Calculated properties

- thortveitite (Sc2Si2O7) in C2/m, #12, (110) slab, 10.2 Å slab: DFT (PBEsol) electron affinity 3.0 eV